First-principles data

Formula  Symmetry  Case  Theory  Remark  Result
Σ5 (001) twist grain boundary in rock-salt TaC  -  -  DFT (r2SCAN)  not checked against measurements  work of separation relative to the crystal's relaxed free surfaces 1.10 J/m^2; W_sep (perfect crystal, cleaved on the boundary planes) 3.37 J/m^2
a free-standing (001) film of 6 cation layers cut from polar orthorhombic (Pca21) ZrO2  -  polar axis c, at +1.5% biaxial strain, with 1 × (OH⁻ added on the positive face and H⁺ added on the negative face) per 27 Å² cell  HSE06 on r2SCAN+rVV10 geometries  not checked against measurements; sensitive to the arrangement of H  vacuum level on the side the polarization points toward minus that on the opposite side 0.26 eV
gas-phase dissociation As(iPr)Cl2 → AsCl2 + iPr  -  -  CCSD(T)//ωB97X-D3(BJ)  not checked against measurements  ΔE_diss(0 K) 2.57 eV
gas-phase ligand exchange Pt(acac)2 + Al(CH3)3 → Pt(acac)(CH3) + Al(acac)(CH3)2  -  acac: acetylacetonate  ωB97M-V//ωB97X-D3(BJ)  not checked against measurements; DFT didn't confirm the whole path; part of the path wasn't followed, so the barrier may be higher  ΔH‡(298 K) from separated reactants on the singlet surface -19.9 kJ mol⁻¹
amorphous InGaZnO4 of low density (4.75 g/cm³)  -  In atom (with a share of the trapped electrons; neighbours O at 2.14, 2.30 and 2.44 Å; nearest metal Zn at 3.24 Å; 3.88 Å from the defect) at interstitial H (charge -1; as a hydroxyl; nearest metals Ga at 2.3 Å, Zn at 2.5 Å, Ga at 2.7 Å, Ga at 2.8 Å and Zn at 3.0 Å)  LAK ΔSCF on r2SCAN geometries  not checked against measurements; a learned potential made the glass; it may ionize in a larger cell; metals trap two of the electrons, and in HSE06 such forms are almost never as stable as charge +1; includes a lasting rearrangement of the glass; without the cell's charged background, about 0.2 eV higher per unit of positive charge  In 3d core-level binding energy shift relative to the In average in the defect-free film -1.08 eV
Al3Ru2  I4/mmm, No. 139  Cu-on-Ru substitution (Cu_Ru)  DFT (r2SCAN)  not checked against measurements  ΔEf relative to the most stable Cu site (Ru-rich limit set by E_f = 0 for a native defect) 1.44 eV; ΔEf relative to the most stable Cu site (Al-rich limit set by E_f = 0 for a native defect) 0.00 eV; defect formation energy relative to the lowest-energy Cu site, with chemical potentials halfway between their extremes 0.00 eV
boron-doped wurtzite GaN (20.8% of cation sites)  -  stress-free, one quasi-random Ga38B10N48 cell, uniform polarization reversal through the layered hexagonal structure  r2SCAN+rVV10  -  c-axis spontaneous polarization, half the polarization change on switching 143.4 μC cm⁻²; mean anion displacement relative to the cations 1.219 Å; path-averaged dynamical charge of the anion -2.95 e
C54 TiSi2(001) / 15.4 O atoms per nm² / bcc Mo(110) junction  -  listed from the bottom up, matched at 4:11 surface cells, strained by up to 2%, each crystal's close-packed rows turned from the last one's by 13°, with a the shortest axis and c the longest  r2SCAN + Landauer transport  this method missed its lab check on sharp joins of pure metals; an idealized interface; a lower structure may exist  resistance-area product 7.96 fΩ m²; average electron backscattering probability at the interface for incidence from the lower TiSi2 79.9 %; average electron reflection coefficient, incident from the top Mo 90.7 %; area-normalized Landauer conductance 0.1072 ×10¹⁵ S/m²
isolated slab with 6 metal-atom layers built from bulk P42/nmc HfO2 in the (110) orientation  -  indexed on a 3.6 × 3.6 × 5.2 Å cell, with 1 HF taken up on each face per 26 Å² cell  HSE06 on r2SCAN+rVV10 geometries  not checked against measurements; it may have no barrier to the lower form; sensitive to the arrangement of H; only metastable; the k-mesh can miss a band edge  E_vac − E_VBM averaged over both surfaces 8.52 eV; average electron affinity (EA) of the top and bottom surfaces 2.76 eV; calculated electronic band gap (counting any surface states) 5.75 eV
SiOCH, modeled as methylated amorphous SiO2 with 2.8 Si-CH3 and 1.4 OH per nm²  -  reaction hexyne → C6H10(CH3)* (in which the surface's Si-C bond parts, with what it took from the surface in brackets; hexyne = 3-hexyne), 1.45 nm² cell, gas at 10 Pa  transition-state theory on ωB97M-V//r2SCAN+rVV10  r2SCAN+rVV10 missed its lab check on sticking probabilities; one patch of a glass that a learned potential made; the slab may have a lower form; with estimated vibrations  base-10 logarithm of the per-site net rate in s⁻¹ at 150 °C, assuming no competing reactions -36.2; base-10 logarithm of the per-site net rate in s⁻¹ at 250 °C, assuming no competing reactions -29.5; base-10 logarithm of the per-site net rate in s⁻¹ at 350 °C, assuming no competing reactions -24.9; base-10 logarithm of the per-site net rate in s⁻¹ at 450 °C, assuming no competing reactions -21.5
the gas-phase ion-pair formation e⁻ + HfBr(NMe2) → HfBr⁺ + NMe2⁻ + e⁻  -  -  r2SCAN-D4//ωB97X-D3(BJ)  not checked against measurements; the spin-orbit correction may lower a closed shell slightly too much  thermochemical threshold Eth(0 K) 10.45 eV
single gas-phase pair of neutral Ni and Se atoms  -  lowest electronic state found, relative to the separate atoms  scalar-relativistic r2SCAN  not checked against measurements  pair interaction energy at an interatomic distance of 2 Å -3.489 eV
an isolated pair of neutral Ne and Co atoms  -  lowest electronic state found, relative to the separate atoms  scalar-relativistic r2SCAN  not checked against measurements  pair interaction energy at an interatomic distance of 0.45 Å 730.3 eV; pair interaction energy at an interatomic distance of 0.5 Å 523.7 eV; pair interaction energy at an interatomic distance of 0.6 Å 289.7 eV
clean, 2×1-reconstructed (001) face of silicon  -  band of the Ge-B stretch of BH2 bonded to two Ge (mixed with the skeletal bend at Ge bonded to B, Ge and two Si; the lower in wavenumber of 2 such; one mode per cell) at the reacting site after the step BH3(g) → BH2* + H* (at the two atoms of one dimer (bare Ge and bare Ge)), 2.4 nm² cell  DFT (PBEsol)  the product may have lower forms  harmonic wavenumber 367 cm⁻¹
[SbF5(H2O)] dissolved in water  -  octahedral, singlet  B3LYP-D4/C-PCM with no outer waters  -  oxygen–hydrogen bond length for the most positive hydrogen 0.980 Å; zero-point vibrational energy 93.9 kJ mol⁻¹; CN(Sb) 6
α-Al2O3 (0001), clean surface  -  reaction AlCl3(py)* + 3 H* (on O) → Al vacancy holding 3 H + AlCl3(py)(g) (py = pyridine) at a top Al atom (originally bonded to 3 O), 1.37 nm² cell  ωB97M-V//r2SCAN+rVV10  not checked against measurements; a state may be metastable  ΔE_des of the etch product 2.43 eV
amorphous GaZnO_x (Ga/Zn = 1/1)  -  O atom (bonded to 1 Ga and 2 Zn; to 2 Ga and 1 Zn without the defect; 1.66 Å from the defect) at an O vacancy (charge +2; the missing O was bonded to 1 Ga and 2 Zn; nearest metals Ga at 1.8 Å, Zn at 2.1 Å, Zn at 2.2 Å, Ga at 3.2 Å and Zn at 3.5 Å)  DFT (r2SCAN)  such values missed their lab check; a learned potential made the glass  ¹⁷O quadrupolar coupling constant C_Q 5.22 MHz; quadrupole asymmetry parameter η 0.60
gaseous NiO2⁺  -  doublet, cation of: nickel dioxide  B2GP-PLYP-D3(BJ)//ωB97X-D3(BJ)  -  electronic energy of the sextet relative to the doublet 1.05 eV
MoP  P-6m2  free-standing 0.81 nm diameter [10-10] nanowire, 20 atoms per repeat, as Mo10P10  DFT (r2SCAN)  -  fraction of bulk bonds broken in the ideal cut (bond cutoff 2.94 Å) 32 %; share of atoms with fewer nearest neighbours than in the bulk (ideal cut) 80 %
amorphous Ga-Zn oxide (Ga:Zn = 2:1)  -  O atom (bonded to 2 Ga and 2 Zn; 3.51 Å from the defect) at an O vacancy holding one H (charge -1; as H on metal; the missing O was bonded to 2 Ga and 2 Zn; nearest metals Ga at 1.1 Å, Ga at 1.7 Å, Zn at 2.5 Å, Ga at 3.2 Å and Zn at 3.4 Å)  DFT (r2SCAN)  such values missed their lab check; a learned potential made the glass; metals trap two of the electrons, and in HSE06 such forms are almost never as stable as charge +1; includes a lasting rearrangement of the glass; the sign means little, as η is near 1  ¹⁷O quadrupolar coupling constant C_Q -2.37 MHz; quadrupole asymmetry parameter η 0.96
an extra N atom in amorphous MoN  -  in one cell, at the most stable site, with nearby atoms Mo 1.99, Mo 2.12, Mo 2.18, Mo 2.21, Mo 2.26 Å away, without zero-point energy  RPBE on rescaled r2SCAN geometries  not checked against measurements; a learned potential made the glass  energy of solution per solute atom at the most favorable site with respect to gas-phase N2 -0.35 eV
H interstitial in amorphous In-Ga-O (In:Ga = 3:1)  -  Fermi level at the conduction band minimum, against ½H2  HISS  a learned potential made the glass; the activation energy is too high, to judge by measurements  standard deviation over samples of the lowest formation energy plus long-range migration barrier, charge +1 0.08 eV
gas-phase dissociative electron attachment e⁻ + Ta(NtBu)Br3 → TaBr3 + NtBu⁻  -  -  B2GP-PLYP-D3(BJ)//ωB97X-D3(BJ)  not checked against measurements; a ground state's spin is unsure  thermochemical threshold Eth(0 K) 6.60 eV
α-aluminum  -  Si–vacancy pair (Si_Al–V_Al), in the lowest form on its migration path  DFT (PBEsol)  a rival form or path lies close; this method missed its lab check  lowest eigenvalue of the elastic dipole tensor (positive for lattice expansion) -4.6 eV; intermediate principal elastic dipole component (sign convention: positive = expansive) -3.8 eV; largest eigenvalue of the defect force-dipole tensor (positive when the defect expands the lattice) -3.8 eV
Cl interstitial in amorphous In-Zn-O (In:Zn = 5:1)  -  charge -1, as a chloride ion, with Cl bonded to In at 2.57 Å, In at 2.68 Å, In at 2.95 Å  DFT (r2SCAN)  a learned potential made the glass  harmonic wavenumber of the highest localised defect vibration (host immobilised) 246 cm⁻¹; q_Bader of that Cl -0.67 e
(NH2 + H)/AlN(10-10) at full coverage (one NH2 atop each surface Al, one H atop each surface N)  -  band of the rock of NH2 bonded to Al (mixed with the Al-N stretch of NH2 bonded to Al; 4 modes per cell) at the reacting site before the step N-H* + Hf(NMe2)4 → N-Hf(NMe2)3* + HNMe2, 0.9 nm² cell  rev-vdW-DF2  not checked against measurements; less sure, as it couples to atoms that were held  IR band intensity per simulation cell (electric field along the surface normal) 58 km/mol
ZrO2 (Pca2₁) doped with Ti at 6.25% of the cation sublattice  -  (001) film at +2% biaxial strain, one quasi-random Zr30Ti2O64 cell, single domain, axis 1 the long one and 3 along the polarization as counted from fluorite  DFT (LDA)  not checked against measurements  33 component of the piezoelectric stress tensor e -2.52 C/m²; 31 component of the piezoelectric stress tensor e -3.04 C/m²; 32 component of the piezoelectric stress tensor e -2.39 C/m²; 15 component of the piezoelectric stress tensor e -0.58 C/m²; 24 component of the piezoelectric stress tensor e 0.61 C/m²
the gas-phase reaction Ru(EtCp)(dmpd) + Si(OH)4 → Ru(OSi(OH)3)(dmpd) + EtCpH  -  second reactant: a molecular model of a silanol, in a model with no Si-H; surface modeled: silica; EtCpH: 1-ethylcyclopentadiene, dmpd: 2,4-dimethylpentadienyl  ωB97X-D3(BJ)  the new group bends back onto the metal, which a surface may not allow  length of the newly formed Ru–O bond in the first product 2.03 Å; Mayer bond order (MBO) of the newly formed Ru–O bond in the first product 0.53; Hirshfeld atomic charge of ruthenium in product 1 0.41 e
e + SiHFBr2 → Br + SiHFBr+ + 2e (dissociative ionization, gas phase)  -  -  B2GP-PLYP-D3(BJ)//ωB97X-D3(BJ)  not checked against measurements  thermochemical threshold Eth(0 K) 11.88 eV
gas-phase ion-pair formation e⁻ + PtHMe3 → PtMe3⁺ + H⁻ + e⁻  -  -  r2SCAN-D4//ωB97X-D3(BJ)  not checked against measurements  thermochemical threshold Eth(0 K) 8.12 eV
the gas-phase dissociative electron attachment e⁻ + LaMe2(OH) → LaMe(OH)⁻ + CH3  -  -  B2GP-PLYP-D3(BJ)//ωB97X-D3(BJ)  not checked against measurements  thermochemical threshold Eth(0 K) 1.84 eV
dissociation step *Ti(NH2)Br3 → *TiBr3 + *NH2 on the (100) facet of TiN terminated by both N and Ti  -  -  rev-vdW-DF2  this method puts whole depositions too far uphill  ΔE of reaction with adsorbates at infinite separation 1.62 eV